DFT results

Mo$_{2}$TaVW$_{4}$ in #115
functional: DFT-r2SCAN
phonon contribution to the basal-plane electrical resistivity at 300 K: 4.883 μΩ·cm
phonon-limited electrical resistivity ρ$_{c}$ at 300 K: 4.694 μΩ·cm
electron-phonon interaction constant lambda: 0.208
electron MFP at 300 K: 20.55 nm

Ir$_{2}$RuW in #123, in the WRuNi$_{2}$ lattice
functional: DFT-r2SCAN
phonon contribution to the basal-plane electrical resistivity at 300 K: 5.719 μΩ·cm
phonon-limited electrical resistivity ρ$_{c}$ at 300 K: 5.152 μΩ·cm
electron-phonon interaction constant lambda: 0.225
electron MFP at 300 K: 20.45 nm

AuPt in #129
functional: DFT-r2SCAN
phonon contribution to the basal-plane electrical resistivity at 300 K: 9.417 μΩ·cm
phonon-limited electrical resistivity ρ$_{c}$ at 300 K: 12.00 μΩ·cm
electron-phonon interaction constant lambda: 0.446
electron MFP at 300 K: 11.99 nm
experimental value: Au0.5Pt0.5 (alloy): resistivity = 43.5 μΩ cm (quenched single-phase solid solution, approximate maximum near 50% Au)

HfMoTaW in #99, in the TaNbWMo lattice
functional: DFT-PBEsol
phonon contribution to the basal-plane electrical resistivity at 300 K: 10.99 μΩ·cm
phonon-limited electrical resistivity ρ$_{c}$ at 300 K: 11.16 μΩ·cm
electron-phonon interaction constant lambda: 0.671
electron MFP at 300 K: 5.418 nm

HfSnZr in #107
functional: DFT-r2SCAN
phonon contribution to the basal-plane electrical resistivity at 300 K: 60.97 μΩ·cm
phonon-limited electrical resistivity ρ$_{c}$ at 300 K: 28.90 μΩ·cm
electron-phonon interaction constant lambda: 0.251
electron MFP at 300 K: 9.570 nm

V3Ag4 in P6/mmm
functional: DFT-r2SCAN
phonon contribution to the basal-plane electrical resistivity at 300 K: 48.77 μΩ·cm
phonon-limited electrical resistivity ρ$_{c}$ at 300 K: 72.81 μΩ·cm
electron-phonon interaction constant lambda: 1.218
electron MFP at 300 K: 3.591 nm

AuNNiSr$_{2}$ in #123
functional: DFT-r2SCAN
phonon contribution to the basal-plane electrical resistivity at 300 K: 30.47 μΩ·cm
phonon-limited electrical resistivity ρ$_{c}$ at 300 K: 8.067 μΩ·cm
electron-phonon interaction constant lambda: 0.206
electron MFP at 300 K: 12.21 nm

SrCa2Au3 in P4/mmm, on the lattice of SrCa2Zn3
functional: DFT-r2SCAN
phonon contribution to the basal-plane electrical resistivity at 300 K: 16.13 μΩ·cm
phonon-limited electrical resistivity ρ$_{c}$ at 300 K: 20.52 μΩ·cm
electron-phonon interaction constant lambda: 0.453
electron MFP at 300 K: 6.771 nm